First-principles data

When CH3OH(ads) on Ru(0001) at a preadsorbed hfac coverage of 1.3 nm⁻² (1.59 nm² cell, hfac: hexafluoroacetylacetonate) is calculated with rev-vdW-DF2 (remark: this method missed its lab check on clean surfaces), the adsorption energy (negative if bound) is -1.19 eV.
When a Ga atom (with a share of the trapped electrons; neighbours O at 1.91, 1.98, 2.08 and 2.10 Å; nearest metal In at 2.75 Å; 1.63 Å from the defect) at an O vacancy holding one H (charge -1; as H on metal; the missing O was bonded to 1 In and 2 Ga; nearest metals Ga at 1.6 Å, In at 1.7 Å, Ga at 2.1 Å, Ga at 3.2 Å and Ga at 3.8 Å) in amorphous In-Ga oxide (In:Ga = 1:2) is calculated with DFT (r2SCAN) (remark: not checked against measurements; a learned potential made the glass; metals trap two of the electrons, and in HSE06 such forms are almost never as stable as charge +1; without the cell's charged background, about 0.2 eV higher per unit of positive charge; with the core hole its sign may differ), the initial-state Ga 1s binding-energy shift (relative to its element's mean in the defect-free film) is 0.29 eV and the initial-state Ga 1s binding-energy shift (relative to the same atom without the defect) is 0.07 eV.
When Hf migration along the Ti-terminated Ir(111)/TiN(111) coincidence interface (16:13 coincidence cell, rotation angle 13.9°, TiN strained by 0.8% and 0.8%) is calculated with DFT (PBEsol) (remark: the same calculation in r2SCAN missed its lab check; an idealized interface; metastable, as the host can rebuild around the defect), the activation energy including any defect formation (along [-101]) is 3.98 eV, the activation energy including any defect formation (along [1-21]) is 3.98 eV, the activation energy in the easiest direction minus the bulk's is -0.55 eV and the activation energy in the easiest direction minus the bulk's, plus the segregation energy is -0.55 eV.
We ran LC-ωPBE-D3(BJ)/SMD//B3LYP-D4 on the aqueous cleavage of the In-N bond of In(NH2)2(NH3)-NHIn(NH2)2(NH3) (a cluster model of InN) by water (3 further explicit waters, in pure water, hydrolysis) (remark: this method missed its lab check; includes the metal's uptake of water; the metal may hold too few waters; forms with a further bridge, which can be much lower, were left out) and found that its Gibbs energy of the reactant complex relative to the separated reactants (25 °C) is -199.1 kJ/mol, its Gibbs energy of the transition state relative to the separated reactants (In-N breaks, 25 °C) is -155.5 kJ/mol and its Gibbs energy of the product complex relative to the separated reactants (25 °C) is -173.7 kJ/mol.
We ran DFT (PBEsol) on a 6-atom Co cluster on bare AlN(10-10) (lowest form found, unreacted with the surface) (remark: the same calculation in r2SCAN+rVV10 missed its lab check; a larger cell may hold a lower, longer shape) and found that its binding energy per atom against isolated adatoms (positive if bound) is 1.00 eV, its energy to detach one atom as an isolated adatom is 1.17 eV, its energy per atom relative to the bulk metal is 1.51 eV, its binding energy per atom against free atoms (positive if bound) is 4.31 eV, its energy to split into adsorbed clusters of 4 and 2 atoms is 2.25 eV and its energy to split into adsorbed clusters of 3 and 3 atoms is 1.09 eV.
When one impact of a neutral 50 eV Kr atom on adsorbate-free buckled-dimer Si(100)-p(2×2) surface (incident perpendicular to a 0 K slab, targeted 0.1 Å from the uppermost Si atom, undeflected path passing 0.10 Å from a top Si atom and 1.82 Å from one 1.4 Å below the top) is calculated with DFT (r2SCAN) (remark: not checked against measurements; the slab is thin for this impact; not converged with the k-mesh; one trajectory, not a mean), the lasting energy change (of the relaxed slab holding the Kr and whatever left it, at rest, over the untouched slab and the free projectile) is 12.81 eV.
We ran r2SCAN+rVV10 on Ti(NMe2)4 adsorbed on bare Cu(100) (coverage 0.99 per nm², intact) (remark: this method missed its lab check) and found that its adsorption energy (negative if bound) is -1.84 eV.
When the K interstitial in rock-salt lead selenide [Fm-3m] is calculated with DD-RSH-CAM (remark: the guest may have taken a host atom's site), the distance from the K atom to its nearest neighbour, Se (charge +1) is 3.05 Å.
We ran r2SCAN on r2SCAN+rVV10 geometries on a C atom (bonded to H and 2 C; C-C 1.38 to 1.43 Å) of intact adsorbed Pt(MeCp)Me3 on bare GaAs(110) (coverage 0.74 per nm²) (remark: partly dissociated, with a bond stretched by over 18%) and found that its Bader charge of C (ground state) is -0.11 e, its Bader charge of C (with the core hole, counting its charge) is -1.22 e and its adsorbate's gain of Bader electrons with the core hole (which overstates the charge transfer) is 0.27.
When solid Ni(C9H21Si2)2 (C9H21Si2 has SMILES C[Si](C)(C)C=C[CH-][Si](C)(C)C) (molecular crystal, space group P-1) is calculated with rev-vdW-DF2 (remark: this method missed its lab check on differences between like compounds; this functional's sublimation energies depend on the pseudopotentials), the static sublimation energy (no vibrations) is 127.0 kJ/mol, the sublimation enthalpy at 298 K is 123.9 kJ/mol, the energy to separate the crystal into unrelaxed molecules is 132.1 kJ/mol and the energy change of a free molecule on relaxing from its shape in the crystal is -5.1 kJ/mol.
When an In DB (neighbors: 2 P, 1 O) near the HfO2/InP(001) interface (In-terminated InP) (in InP, 1.0 Å from the lower cation-terminated InP(001)/HfO2 interface (no. 2)) is calculated with hybrid DFT (HSE06) (remark: one site in one model; one charge is only metastable; the carrier is trapped on other atoms nearby; a charge may be bound only by the small cell; this method failed its lab check on Si and SiC), the transition level above valence band of amorphous HfO2 (0/-1) is 3.25 eV and the transition level below conduction band of amorphous HfO2 (0/-1) is 2.30 eV.
When the surface reaction H2* + Br* → HBr* + H* on the Si-terminated Mo5Si3(110) surface is calculated with rev-vdW-DF2 (remark: this method missed its lab check; DFT didn't follow the whole path), the activation barrier from the separately adsorbed reactants is 1.52 eV.
We ran DFT (PBEsol) on monoclinic (P21/c) ZrO2 with Mg on 6.25% of the cation sites and Nb on 12.5% of the cation sites (stress-free, one quasi-random Zr26Nb4Mg2O64 cell) (remark: not checked against measurements) and found that its energy relative to the polar Pca21 phase is -62.7 meV per formula unit.
When the reaction Ge-Se + H2O → Ge-OH + H-Se of one molecule with one Ge-Se bond in amorphous GeSe2 network (at the top of the barrier, for one 2.41 Å bond picked for a low TS, first shell of attacked Ge: 4 Se, of leaving Se: 2 Ge, angle at that Se: 108°) is calculated with r2SCAN+rVV10 (remark: a learned potential made the glass; the highest of 2 saddles), the Bader charge of the attacked Ge is 1.15 e, the Bader charge of the leaving Se is -0.66 e, the Bader charge of the molecule's O is -1.25 e and the Bader charge of the transferred H is 0.62 e.
We ran transition-state theory on HSE06-D3(BJ)//r2SCAN+rVV10 on the reaction C2H5* + H* → C2H6(g) (recombinative desorption) at two bonded surface atoms (Al-C2H5 and Sb-H) on otherwise clean (110)-oriented AlSb surface (surface cell area 1.61 nm²) (remark: r2SCAN+rVV10 missed its lab check on barriers) and found that its log10 of the rate constant of crossing the barrier in s⁻¹ (400 °C) is 3.9, its log10 of the rate constant of crossing the barrier in s⁻¹ (550 °C) is 5.5 and its log10 of the rate constant of crossing the barrier in s⁻¹ (700 °C) is 6.6.
We ran LC-ωPBE-D3(BJ)/SMD//B3LYP-D4 on the reaction of H3O⁺(aq) with the ZrO2 model cluster Zr(OH)3-OZr(OH)3 that hydrolyzes the Zr–O bond (6 extra explicit H2O, [etchant] = 1 M, hydrolysis pathway) (remark: this method missed its lab check; the change with temperature is unreliable; the metal has fewer neighbors than in many solids, so may react far more easily than its film; the metal may hold too few waters; ωB97M-V's barriers on metals are below measured ones; forms with a further bridge, which can be much lower, were left out) and found that its log10 of the Eyring rate per bond in s⁻¹ (80 °C, 1 mol/L of etchant) is 3.1 and its log10 of the Eyring rate per bond in s⁻¹ (160 °C, 1 mol/L of etchant) is 4.9.